Relaxed structures from a DFT study of interstitial Ru inside the layer in free-standing monolayer 2H-MoS2

They can include metastable forms and reference structures, such as a clean host or a free molecule. Learned potentials proposed many of the starting structures, and made any amorphous part.

A slab (Mo36RuS72, charge -2, net moment 2 μB), relaxed in r2SCAN+rVV10:
109
Lattice="19.0338 0 0 -9.5169 16.4837 0 0 0 19" pbc="T T F"
S -7.572 15.38 7.508
S 3.166 7.335 7.832
S 6.364 7.32 7.846
S -1.584 10.069 7.849
S 1.574 10.08 7.839
S 4.744 10.071 7.839
S -6.278 12.744 7.804
S -3.128 12.797 7.822
S -4.631 15.547 7.794
S 6.374 1.843 7.854
S 9.57 1.838 7.913
S 3.133 1.885 7.869
S 1.56 4.599 7.924
S 4.768 4.58 7.851
S 7.967 4.574 7.875
S 11.15 4.554 7.941
S -3.18 7.321 7.912
S -0.014 7.344 7.875
S 9.54 7.308 7.878
S 12.706 7.286 7.911
S -4.744 10.044 7.855
S 7.931 10.077 7.864
S 11.103 10.058 7.86
S 0.009 12.823 7.852
S 3.152 12.824 7.89
S 6.299 12.831 7.934
S 9.448 12.857 7.895
S -1.537 15.571 7.856
S 1.602 15.575 7.919
S 12.768 1.829 8.023
S 14.311 4.512 8.017
S -1.605 4.624 7.967
S 4.734 15.557 7.99
S -0.061 1.959 8.059
S 15.946 1.769 8.213
S 7.9 15.587 8.196
Ru -9.077 16.394 8.991
Mo -7.841 13.732 9.307
Mo -6.256 16.433 9.289
Mo 4.771 2.744 9.401
Mo 7.947 2.747 9.433
Mo 3.191 5.532 9.406
Mo 6.359 5.492 9.407
Mo 4.756 8.237 9.387
Mo 7.941 8.238 9.412
Mo 11.112 8.238 9.435
Mo -4.757 8.257 9.449
Mo -1.585 8.277 9.437
Mo 1.589 8.266 9.403
Mo -6.323 10.97 9.399
Mo -3.161 10.988 9.402
Mo -0.007 10.993 9.405
Mo 3.148 10.969 9.41
Mo 6.308 10.952 9.422
Mo 9.527 10.991 9.414
Mo -4.709 13.712 9.358
Mo -1.576 13.729 9.403
Mo 1.556 13.716 9.446
Mo -3.128 16.479 9.396
Mo 11.122 2.739 9.514
Mo 1.585 2.818 9.524
Mo 9.533 5.491 9.451
Mo 12.705 5.489 9.512
Mo -3.171 5.558 9.53
Mo -0.011 5.584 9.491
Mo 4.675 13.695 9.513
Mo 3.13 16.449 9.542
Mo -0.002 16.477 9.452
Mo 14.311 2.727 9.632
Mo 7.829 13.644 9.571
Mo -1.551 3.011 9.717
Mo 6.151 16.318 9.743
Mo 18.164 0.521 10.648
S -7.889 15.561 10.82
S 3.203 1.768 10.935
S -6.313 12.825 10.911
S -3.167 12.819 10.949
S -4.731 15.549 10.909
S 6.345 1.824 10.962
S 9.495 1.823 11.02
S 4.77 4.577 10.954
S 7.926 4.581 10.983
S 11.093 4.589 11.045
S 1.653 4.702 11.005
S 6.345 7.326 10.951
S 9.515 7.336 10.985
S -3.176 7.419 11.03
S 0.023 7.422 11.004
S 3.186 7.353 10.954
S 12.687 7.357 11.018
S 4.73 10.031 10.961
S -4.75 10.102 10.976
S -1.587 10.106 10.976
S 1.572 10.074 10.965
S 7.938 10.067 10.962
S 11.112 10.086 10.969
S 3.091 12.747 11.016
S -0.031 12.802 10.979
S 9.596 12.841 10.953
S -1.598 15.55 10.977
S 1.509 15.525 11.038
S 12.661 1.811 11.117
S 14.281 4.62 11.112
S 6.233 12.676 11.052
S 15.925 1.797 11.217
S -1.589 4.851 11.171
S 4.533 15.434 11.192
S 0.076 2.423 11.484
S 7.508 15.196 11.492

A slab (Mo36RuS72, net moment 2 μB), relaxed in r2SCAN+rVV10:
109
Lattice="19.0338 0 0 -9.5169 16.4837 0 0 0 19" pbc="T T F"
S 6.339 1.832 7.332
S 9.517 1.831 7.322
S 12.695 1.832 7.331
S -1.583 4.567 7.344
S 1.583 4.566 7.345
S 4.756 4.573 7.332
S 7.93 4.577 7.321
S 11.104 4.578 7.321
S 14.277 4.574 7.33
S -3.171 7.324 7.322
S 0 7.317 7.328
S 3.171 7.323 7.323
S 6.345 7.325 7.321
S 9.517 7.326 7.32
S 12.689 7.326 7.321
S -4.76 10.075 7.322
S -1.587 10.073 7.321
S 1.587 10.073 7.321
S 4.759 10.075 7.322
S 7.934 10.077 7.33
S 11.1 10.077 7.33
S -6.352 12.829 7.344
S -3.179 12.825 7.329
S 0 12.821 7.321
S 3.179 12.824 7.328
S 6.353 12.829 7.344
S -4.77 15.571 7.345
S -1.588 15.568 7.323
S 1.589 15.568 7.323
S 4.77 15.571 7.344
S 0.001 1.796 7.408
S 3.17 1.829 7.353
S 15.865 1.83 7.352
S 9.517 12.824 7.352
S -7.96 15.585 7.408
S 7.96 15.585 7.407
Mo 3.184 0.019 8.921
Mo 6.351 0 8.887
Mo 9.517 -0.001 8.877
Mo 12.684 0 8.886
Mo 15.85 0.019 8.92
Mo 1.609 2.747 8.921
Mo 4.763 2.749 8.9
Mo 7.933 2.748 8.88
Mo 11.102 2.748 8.879
Mo 17.426 2.748 8.92
Mo 14.271 2.75 8.898
Mo -3.176 5.499 8.885
Mo 0 5.495 8.897
Mo 3.176 5.499 8.886
Mo 6.347 5.495 8.879
Mo 9.517 5.494 8.875
Mo 12.687 5.495 8.878
Mo -4.758 8.242 8.876
Mo -1.586 8.242 8.878
Mo 1.586 8.242 8.879
Mo 4.758 8.242 8.877
Mo 7.931 8.239 8.879
Mo 11.103 8.239 8.878
Mo -6.342 10.983 8.885
Mo -3.172 10.988 8.879
Mo 0 10.989 8.876
Mo 3.171 10.988 8.879
Mo 6.342 10.983 8.885
Mo 9.517 10.983 8.898
Mo -4.758 13.736 8.897
Mo -1.585 13.736 8.879
Mo 1.586 13.736 8.879
Mo 4.758 13.736 8.897
Mo 7.941 13.716 8.919
Mo 11.093 13.716 8.92
Mo -9.518 16.482 8.978
S 6.357 1.833 10.444
S 9.518 1.831 10.434
S 12.678 1.833 10.443
S 4.766 4.588 10.444
S 7.934 4.58 10.434
S 11.101 4.58 10.433
S 14.268 4.589 10.442
S -3.174 7.333 10.435
S 0 7.335 10.439
S 3.174 7.333 10.436
S 6.345 7.326 10.433
S 9.517 7.322 10.433
S 12.689 7.326 10.433
S -4.753 10.068 10.436
S -1.585 10.074 10.433
S 1.585 10.074 10.433
S 4.753 10.068 10.436
S 7.926 10.061 10.442
S 11.108 10.061 10.442
S -3.164 12.816 10.44
S 0 12.818 10.434
S 3.165 12.816 10.44
S -1.579 15.566 10.437
S 1.58 15.566 10.437
S 3.191 1.842 10.478
S 15.844 1.842 10.477
S -1.599 4.601 10.453
S 1.598 4.601 10.454
S -6.331 12.798 10.454
S 6.331 12.798 10.453
S 9.517 12.799 10.476
S -4.733 15.567 10.455
S 4.733 15.567 10.454
S -0.001 1.949 10.568
S -7.829 15.508 10.567
S 7.83 15.508 10.565
Ru 0 -0.001 11.68

A slab (Mo36RuS72, net moment 2 μB), relaxed in HSE06:
109
Lattice="18.902 0 0 -9.451 16.3696 0 0 0 19" pbc="T T F"
S 3.148 1.817 7.345
S 6.296 1.82 7.322
S 9.452 1.819 7.312
S 12.607 1.82 7.322
S 15.756 1.817 7.344
S -1.572 4.534 7.335
S 1.573 4.534 7.336
S 4.724 4.542 7.322
S 7.876 4.546 7.312
S 11.027 4.546 7.312
S 14.178 4.542 7.321
S -3.149 7.273 7.313
S 0.001 7.267 7.319
S 3.15 7.273 7.314
S 6.302 7.275 7.312
S 9.451 7.276 7.312
S 12.601 7.275 7.312
S -4.727 10.006 7.313
S -1.575 10.003 7.311
S 1.576 10.003 7.311
S 4.727 10.005 7.313
S 7.879 10.007 7.321
S 11.023 10.007 7.321
S -6.309 12.741 7.335
S -3.157 12.736 7.319
S 0.001 12.732 7.311
S 3.157 12.736 7.319
S 6.31 12.74 7.335
S 9.452 12.735 7.344
S -4.737 15.464 7.335
S -1.577 15.46 7.313
S 1.578 15.46 7.313
S 4.738 15.464 7.336
S 0.001 1.778 7.404
S -7.91 15.48 7.404
S 7.91 15.479 7.403
Mo 3.164 0.018 8.904
Mo 6.307 0 8.869
Mo 9.452 -0.001 8.859
Mo 12.596 0 8.868
Mo 15.739 0.018 8.904
Mo 1.598 2.73 8.904
Mo 4.731 2.731 8.882
Mo 7.879 2.729 8.862
Mo 11.025 2.729 8.862
Mo 14.172 2.732 8.881
Mo 17.306 2.73 8.904
Mo -3.153 5.462 8.868
Mo 0 5.457 8.879
Mo 3.154 5.461 8.869
Mo 6.303 5.457 8.862
Mo 9.452 5.456 8.859
Mo 12.6 5.458 8.861
Mo -4.725 8.185 8.859
Mo -1.575 8.186 8.861
Mo 1.576 8.185 8.861
Mo 4.726 8.185 8.859
Mo 7.876 8.182 8.862
Mo 11.026 8.182 8.861
Mo -6.298 10.907 8.868
Mo -3.149 10.912 8.861
Mo 0 10.913 8.858
Mo 3.149 10.912 8.861
Mo 6.298 10.907 8.868
Mo 9.451 10.907 8.881
Mo -4.725 13.641 8.879
Mo -1.574 13.641 8.861
Mo 1.575 13.641 8.861
Mo 4.725 13.641 8.879
Mo 7.885 13.62 8.903
Mo 11.018 13.621 8.904
Mo -0.001 -0.001 8.979
S 6.314 1.82 10.418
S 9.452 1.818 10.408
S 12.59 1.82 10.417
S 7.879 4.548 10.408
S 11.024 4.549 10.408
S -1.588 4.571 10.429
S 1.588 4.57 10.429
S 4.734 4.557 10.418
S 14.169 4.558 10.417
S -3.152 7.283 10.41
S 0 7.284 10.413
S 3.152 7.283 10.41
S 6.301 7.276 10.408
S 9.451 7.272 10.408
S 12.602 7.276 10.407
S -4.72 9.998 10.41
S -1.573 10.004 10.407
S 1.574 10.004 10.407
S 4.72 9.998 10.41
S 7.871 9.992 10.417
S 11.032 9.992 10.417
S -6.286 12.709 10.429
S -3.142 12.727 10.413
S 0 12.73 10.407
S 3.143 12.727 10.414
S 6.286 12.709 10.429
S -4.699 15.459 10.429
S -1.568 15.458 10.41
S 1.568 15.458 10.41
S 4.699 15.459 10.428
S 3.171 1.83 10.451
S 15.732 1.83 10.451
S 0 1.937 10.534
S 9.452 12.709 10.451
S -7.772 15.4 10.535
S 7.776 15.402 10.529
Ru 0.003 0 11.689

A slab (Mo36RuS72), relaxed in HSE06:
109
Lattice="18.902 0 0 -9.451 16.3696 0 0 0 19" pbc="T T F"
S -7.569 15.283 7.549
S 6.32 1.828 7.829
S 4.736 4.537 7.816
S 7.908 4.539 7.837
S -0.015 7.279 7.838
S 3.149 7.275 7.792
S 6.322 7.263 7.801
S 9.475 7.251 7.837
S -4.717 9.975 7.826
S -1.58 9.998 7.815
S 1.566 10.009 7.795
S 4.725 10.005 7.792
S 7.89 9.999 7.816
S 11.028 9.982 7.829
S -6.251 12.662 7.792
S -3.125 12.717 7.799
S 0.003 12.739 7.815
S 3.14 12.743 7.838
S -4.64 15.452 7.792
S -1.546 15.467 7.826
S 9.494 1.829 7.878
S 3.109 1.863 7.854
S 1.547 4.541 7.899
S 11.067 4.523 7.905
S 12.615 7.233 7.878
S -3.161 7.259 7.879
S 9.392 12.746 7.854
S 6.292 12.759 7.899
S 1.584 15.478 7.879
S 12.674 1.83 7.987
S 14.204 4.479 7.987
S -1.593 4.555 7.958
S 4.71 15.472 7.958
S -0.069 1.896 8.062
S 7.775 15.481 8.062
S 15.832 1.773 8.186
Ru -9.144 16.193 9.019
Mo 4.733 8.181 9.334
Mo -7.821 13.619 9.298
Mo -4.694 13.623 9.338
Mo -6.253 16.334 9.298
Mo 6.329 0 9.368
Mo 4.734 2.724 9.375
Mo 7.885 2.73 9.394
Mo 3.175 5.483 9.363
Mo 6.314 5.453 9.362
Mo 9.461 5.451 9.407
Mo -4.728 8.195 9.409
Mo -1.574 8.212 9.393
Mo 1.581 8.203 9.351
Mo 7.886 8.175 9.362
Mo 11.03 8.176 9.394
Mo -6.286 10.889 9.368
Mo -3.145 10.914 9.364
Mo -0.004 10.916 9.356
Mo 3.138 10.899 9.351
Mo 6.29 10.879 9.363
Mo 9.46 10.908 9.374
Mo -1.573 13.637 9.364
Mo 1.552 13.627 9.392
Mo -0.011 16.366 9.409
Mo 11.036 2.724 9.472
Mo 1.58 2.776 9.504
Mo -3.157 5.505 9.493
Mo -0.004 5.53 9.451
Mo 12.61 5.45 9.472
Mo 4.66 13.608 9.451
Mo 7.837 13.613 9.504
Mo 3.105 16.351 9.492
Mo 14.2 2.714 9.6
Mo -1.536 2.944 9.705
Mo 6.134 16.228 9.705
Mo 18.046 0.494 10.741
S -7.869 15.456 10.795
S 3.189 1.772 10.923
S 6.303 1.814 10.926
S 4.743 4.552 10.911
S 7.867 4.552 10.935
S 3.171 7.304 10.894
S 6.3 7.276 10.896
S 9.443 7.281 10.935
S 0.028 7.366 10.949
S -4.718 10.025 10.933
S -1.571 10.033 10.922
S 1.572 10.006 10.901
S 4.712 9.972 10.894
S 7.88 9.987 10.911
S 11.031 10.004 10.926
S -6.278 12.723 10.882
S -3.147 12.73 10.909
S -0.023 12.714 10.922
S 3.086 12.662 10.949
S 9.511 12.722 10.923
S -4.707 15.445 10.882
S -1.59 15.443 10.933
S 9.422 1.81 10.971
S 11.006 4.559 10.998
S 1.651 4.671 10.959
S 12.595 7.304 10.971
S -3.154 7.362 10.98
S 6.231 12.605 10.959
S 1.498 15.42 10.979
S 12.558 1.799 11.069
S 14.172 4.595 11.069
S -1.578 4.811 11.117
S 4.496 15.331 11.117
S 15.803 1.789 11.206
S 0.087 2.438 11.451
S 7.384 15.075 11.451

A slab (Mo36RuS72, charge -1, net moment 1 μB), relaxed in HSE06:
109
Lattice="18.902 0 0 -9.451 16.3696 0 0 0 19" pbc="T T F"
S -0.012 2.081 7.735
S 7.643 15.34 7.721
S -7.609 15.306 7.755
S 6.29 1.822 7.9
S 9.435 1.823 7.88
S 12.576 1.825 7.869
S 15.718 1.84 7.874
S 4.72 4.537 7.9
S 7.863 4.548 7.888
S -1.599 4.602 7.868
S 1.586 4.585 7.888
S 11.008 4.553 7.875
S 14.156 4.562 7.866
S -3.155 7.294 7.859
S 0.002 7.292 7.867
S 3.152 7.284 7.878
S 6.296 7.272 7.887
S 9.44 7.276 7.883
S 12.588 7.28 7.873
S -4.712 9.994 7.866
S -1.567 10.005 7.864
S 1.576 10.005 7.868
S 4.717 9.996 7.875
S 7.876 10.004 7.889
S 11.019 10.001 7.885
S -6.264 12.688 7.903
S -3.128 12.721 7.871
S 0.004 12.727 7.867
S 3.138 12.724 7.867
S 6.272 12.702 7.874
S 9.464 12.735 7.925
S -4.677 15.452 7.912
S -1.563 15.455 7.876
S 1.558 15.456 7.866
S 4.671 15.455 7.866
S 3.14 1.802 7.951
Mo -9.439 16.355 8.624
Mo 12.568 -0.001 9.415
Mo 15.679 0.008 9.41
Mo 7.87 2.731 9.437
Mo 11.011 2.734 9.422
Mo 14.151 2.742 9.413
Mo 17.278 2.797 9.417
Mo -3.171 5.49 9.41
Mo -0.007 5.492 9.422
Mo 3.152 5.483 9.436
Mo 6.295 5.458 9.439
Mo 9.441 5.459 9.43
Mo 12.587 5.463 9.418
Mo -4.724 8.184 9.415
Mo -1.576 8.195 9.414
Mo 1.573 8.197 9.421
Mo 4.72 8.188 9.429
Mo 7.87 8.184 9.433
Mo 11.019 8.183 9.428
Mo -6.276 10.875 9.428
Mo -3.134 10.903 9.418
Mo 0.004 10.912 9.416
Mo 3.142 10.911 9.421
Mo 6.281 10.899 9.427
Mo 9.451 10.909 9.443
Mo -4.676 13.61 9.442
Mo -1.559 13.631 9.423
Mo 1.569 13.637 9.417
Mo 4.699 13.632 9.418
Mo 7.824 13.613 9.431
Mo -3.111 16.363 9.441
Mo 0.001 16.367 9.424
Mo 4.721 2.726 9.461
Mo 1.564 2.796 9.458
Mo -7.81 13.591 9.472
Mo -6.233 16.326 9.49
Ru -9.286 16.34 10.832
S 15.727 1.833 10.945
S 3.134 1.817 10.997
S 6.309 1.817 10.994
S 9.45 1.818 10.974
S 12.586 1.824 10.964
S -1.615 4.604 10.962
S 1.579 4.61 10.985
S 4.72 4.557 10.992
S 7.873 4.55 10.983
S 11.019 4.551 10.971
S 14.162 4.559 10.961
S -3.154 7.29 10.964
S -0.006 7.298 10.971
S 3.145 7.296 10.98
S 6.294 7.28 10.981
S 9.446 7.275 10.978
S 12.599 7.276 10.967
S -4.702 9.982 10.972
S -1.565 10.001 10.967
S 1.571 10.008 10.971
S 4.711 10.002 10.976
S 7.867 10.002 10.981
S 11.03 9.993 10.981
S -6.235 12.651 10.987
S -3.111 12.706 10.982
S 0.009 12.723 10.97
S 3.137 12.728 10.97
S 6.266 12.705 10.972
S 9.444 12.737 10.976
S -4.627 15.432 10.998
S -1.545 15.446 10.98
S 1.566 15.454 10.97
S 4.677 15.464 10.96
S 7.644 15.362 11.124
S -0.052 2.143 11.157
S -7.469 15.2 11.279

A slab (Mo36RuS72, charge +2, net moment 2 μB), relaxed in rev-vdW-DF2:
109
Lattice="19.0201 0 0 -9.5101 16.4719 0 0 0 19" pbc="T T F"
S -7.591 15.35 7.753
S 7.595 15.352 7.758
S 0 2.155 7.85
S 6.367 1.844 8.009
S 9.51 1.839 8.017
S 12.652 1.845 8.008
S 3.208 1.856 8.008
S 15.811 1.856 8.007
S -1.617 4.649 8.016
S 1.616 4.649 8.015
S 4.776 4.595 8.017
S 7.933 4.586 8.023
S 11.087 4.586 8.023
S 14.243 4.596 8.017
S -3.178 7.339 8.026
S 0 7.342 8.026
S 3.178 7.339 8.026
S 6.346 7.322 8.028
S 9.51 7.318 8.029
S 12.674 7.322 8.029
S -4.742 10.047 8.027
S 4.742 10.047 8.026
S 7.926 10.045 8.026
S 11.094 10.045 8.026
S -1.581 10.063 8.029
S 1.581 10.063 8.029
S -6.287 12.741 8.018
S 6.287 12.742 8.016
S -3.144 12.793 8.017
S 0 12.802 8.024
S 3.144 12.793 8.017
S 9.51 12.782 8.035
S -4.663 15.544 8.006
S 4.663 15.545 8.005
S -1.56 15.551 8.013
S 1.56 15.551 8.013
Mo 9.514 16.422 8.326
Mo -6.271 16.459 9.544
Mo 6.27 16.461 9.543
Mo 6.382 0.009 9.58
Mo 9.51 0.006 9.589
Mo 12.638 0.01 9.579
Mo -1.62 2.808 9.565
Mo 1.619 2.808 9.566
Mo 4.779 2.757 9.577
Mo 7.934 2.755 9.59
Mo 11.086 2.755 9.59
Mo 14.24 2.757 9.576
Mo 0 5.517 9.59
Mo 3.193 5.515 9.593
Mo 6.351 5.495 9.596
Mo 9.51 5.493 9.598
Mo 12.668 5.495 9.596
Mo 15.827 5.515 9.593
Mo -1.587 8.24 9.602
Mo 1.587 8.24 9.602
Mo 4.759 8.232 9.602
Mo 7.928 8.228 9.601
Mo 11.092 8.228 9.601
Mo 14.261 8.232 9.602
Mo 6.328 10.947 9.596
Mo 12.693 10.946 9.596
Mo -3.163 10.974 9.599
Mo 0 10.979 9.601
Mo 3.163 10.974 9.599
Mo 9.51 10.963 9.597
Mo -7.864 13.685 9.571
Mo -4.72 13.707 9.582
Mo -1.576 13.724 9.592
Mo 1.576 13.724 9.592
Mo 4.72 13.708 9.581
Mo 7.865 13.684 9.57
Ru 9.515 16.396 10.542
S 3.192 1.829 11.118
S 15.828 1.83 11.117
S 9.511 12.808 11.132
S -4.694 15.562 11.134
S 4.695 15.562 11.133
S 6.355 1.839 11.155
S 9.51 1.837 11.162
S 12.665 1.839 11.155
S 0 2.06 11.212
S -1.612 4.615 11.152
S 1.611 4.615 11.153
S 4.77 4.577 11.161
S 7.931 4.577 11.168
S 11.089 4.577 11.168
S 14.249 4.577 11.161
S -3.177 7.329 11.174
S 0 7.33 11.172
S 3.177 7.329 11.174
S 6.346 7.317 11.172
S 9.51 7.315 11.173
S 12.674 7.317 11.173
S -4.745 10.053 11.174
S -1.582 10.065 11.174
S 1.583 10.066 11.173
S 4.746 10.053 11.173
S 7.926 10.054 11.17
S 11.094 10.054 11.171
S -6.302 12.764 11.152
S -3.153 12.806 11.167
S 0 12.811 11.168
S 3.154 12.806 11.166
S 6.302 12.765 11.152
S -7.638 15.417 11.247
S 7.643 15.42 11.241
S -1.57 15.558 11.162
S 1.57 15.558 11.162

A slab (Mo36RuS72, charge +1, net moment 3 μB), relaxed in rev-vdW-DF2:
109
Lattice="19.0201 0 0 -9.5101 16.4719 0 0 0 19" pbc="T T F"
S 0 2.191 7.775
S -7.612 15.376 7.775
S 7.613 15.376 7.775
S 3.195 1.845 7.987
S 6.359 1.839 7.985
S 9.51 1.835 7.991
S 12.661 1.839 7.985
S 15.825 1.845 7.987
S 4.772 4.588 7.985
S 7.931 4.579 7.991
S 11.089 4.579 7.991
S 14.248 4.588 7.985
S -1.617 4.656 7.98
S 1.617 4.656 7.979
S -3.177 7.342 7.986
S 3.177 7.343 7.986
S 6.344 7.319 7.991
S 9.51 7.314 7.991
S 12.676 7.319 7.991
S 0 7.351 7.983
S -4.74 10.049 7.986
S 4.74 10.049 7.986
S 7.923 10.045 7.985
S 11.097 10.045 7.985
S -1.58 10.069 7.99
S 1.58 10.069 7.99
S -6.286 12.744 7.98
S 6.287 12.744 7.979
S -3.144 12.796 7.983
S 0 12.806 7.99
S 3.144 12.797 7.983
S 9.51 12.783 7.987
S -4.67 15.544 7.979
S 4.67 15.544 7.979
S -1.563 15.552 7.986
S 1.563 15.552 7.986
Mo 0 0 8.377
Mo -1.602 2.818 9.531
Mo 1.602 2.818 9.531
Mo 0 5.532 9.549
Mo -7.87 13.676 9.531
Mo -4.719 13.706 9.55
Mo 4.719 13.706 9.549
Mo 7.87 13.676 9.531
Mo -6.269 16.45 9.53
Mo 6.269 16.45 9.531
Mo 6.379 0.004 9.555
Mo 9.51 0.003 9.561
Mo 12.642 0.004 9.555
Mo 4.77 2.754 9.55
Mo 7.931 2.751 9.561
Mo 11.089 2.751 9.561
Mo 14.25 2.754 9.55
Mo 3.192 5.522 9.555
Mo 6.349 5.493 9.561
Mo 9.51 5.491 9.563
Mo 12.672 5.493 9.561
Mo 15.828 5.522 9.555
Mo -1.586 8.246 9.561
Mo 1.586 8.246 9.561
Mo 4.757 8.235 9.561
Mo 7.927 8.227 9.561
Mo 11.093 8.227 9.561
Mo 14.263 8.235 9.561
Mo 6.324 10.946 9.555
Mo 12.696 10.946 9.555
Mo -3.162 10.975 9.561
Mo 0 10.981 9.563
Mo 3.162 10.975 9.561
Mo 9.51 10.963 9.55
Mo -1.575 13.723 9.561
Mo 1.575 13.723 9.561
Ru 0 0 10.614
S 3.176 1.833 11.09
S 6.349 1.837 11.126
S 9.51 1.835 11.132
S 12.671 1.837 11.126
S 15.845 1.833 11.09
S -1.61 4.63 11.112
S 1.611 4.63 11.112
S 4.765 4.58 11.126
S 7.929 4.578 11.133
S 11.091 4.578 11.133
S 14.255 4.58 11.126
S -3.175 7.335 11.133
S 0 7.339 11.132
S 3.175 7.336 11.133
S 6.344 7.318 11.132
S 9.51 7.316 11.133
S 12.676 7.318 11.132
S -4.745 10.054 11.133
S -1.582 10.068 11.134
S 1.582 10.068 11.134
S 4.745 10.054 11.133
S 7.927 10.055 11.126
S 11.093 10.055 11.126
S -6.305 12.762 11.113
S -3.154 12.802 11.132
S 0 12.808 11.134
S 3.154 12.802 11.132
S 6.305 12.762 11.112
S 9.51 12.805 11.09
S -4.695 15.551 11.112
S -1.57 15.554 11.133
S 1.57 15.554 11.133
S 4.695 15.551 11.112
S 0 2.136 11.225
S -7.659 15.403 11.225
S 7.66 15.404 11.225

A slab (Mo36RuS72, net moment 2 μB), relaxed in rev-vdW-DF2:
109
Lattice="19.0201 0 0 -9.5101 16.4719 0 0 0 19" pbc="T T F"
S 0 2.173 7.747
S -7.628 15.385 7.747
S 7.628 15.385 7.747
S 3.188 1.841 7.984
S 6.354 1.835 7.978
S 9.51 1.833 7.983
S 12.666 1.835 7.978
S 15.831 1.841 7.984
S -1.61 4.642 7.972
S 1.61 4.642 7.973
S 4.767 4.585 7.978
S 7.929 4.578 7.984
S 11.091 4.578 7.984
S 14.253 4.585 7.978
S -3.174 7.34 7.978
S 0 7.348 7.975
S 3.174 7.34 7.978
S 6.342 7.32 7.983
S 9.51 7.316 7.984
S 12.678 7.32 7.983
S -4.74 10.053 7.978
S -1.58 10.069 7.98
S 1.58 10.069 7.98
S 4.741 10.053 7.978
S 7.922 10.051 7.978
S 11.098 10.051 7.978
S -6.294 12.757 7.972
S -3.147 12.798 7.975
S 0 12.806 7.98
S 3.147 12.798 7.975
S 6.295 12.757 7.973
S 9.51 12.79 7.984
S -4.685 15.545 7.972
S 4.685 15.545 7.973
S -1.566 15.551 7.978
S 1.567 15.551 7.978
Mo 0 0 8.417
Mo 6.373 -0.001 9.546
Mo 12.647 -0.001 9.546
Mo -1.602 2.81 9.527
Mo 1.601 2.81 9.527
Mo 4.767 2.752 9.543
Mo 14.253 2.752 9.543
Mo -3.186 5.519 9.546
Mo 0 5.528 9.542
Mo 3.186 5.519 9.546
Mo -6.323 10.953 9.546
Mo 6.323 10.953 9.546
Mo 9.51 10.967 9.543
Mo -7.877 13.68 9.527
Mo -4.722 13.708 9.542
Mo 4.722 13.708 9.542
Mo 7.877 13.68 9.527
Mo -6.276 16.454 9.527
Mo 6.276 16.454 9.527
Mo 9.51 0 9.552
Mo 7.93 2.749 9.552
Mo 11.09 2.749 9.552
Mo 6.346 5.493 9.552
Mo 9.51 5.491 9.554
Mo 12.674 5.493 9.552
Mo -4.755 8.236 9.552
Mo -1.585 8.247 9.551
Mo 1.585 8.247 9.551
Mo 4.755 8.236 9.552
Mo 7.926 8.23 9.552
Mo 11.094 8.23 9.552
Mo -3.161 10.976 9.551
Mo 0 10.981 9.553
Mo 3.161 10.976 9.551
Mo -1.576 13.721 9.551
Mo 1.576 13.721 9.551
Ru 0 0 10.653
S 3.172 1.831 11.082
S 6.346 1.833 11.116
S 9.51 1.832 11.121
S 12.674 1.833 11.116
S 15.848 1.831 11.083
S -1.605 4.623 11.106
S 1.605 4.623 11.106
S 4.761 4.579 11.116
S 7.927 4.577 11.122
S 11.093 4.577 11.122
S 14.259 4.579 11.116
S -3.173 7.334 11.122
S 0 7.338 11.122
S 3.173 7.334 11.122
S 6.342 7.32 11.121
S 9.51 7.318 11.122
S 12.678 7.32 11.121
S -4.745 10.057 11.122
S -1.582 10.068 11.124
S 1.582 10.068 11.124
S 4.745 10.057 11.122
S 7.925 10.06 11.116
S 11.095 10.06 11.116
S -6.309 12.771 11.106
S -3.155 12.803 11.122
S 0 12.808 11.124
S 3.155 12.803 11.122
S 6.309 12.771 11.106
S 9.51 12.809 11.082
S -4.704 15.55 11.106
S -1.572 15.552 11.122
S 1.572 15.552 11.122
S 4.704 15.55 11.106
S 0 2.136 11.253
S -7.66 15.404 11.253
S 7.66 15.404 11.253
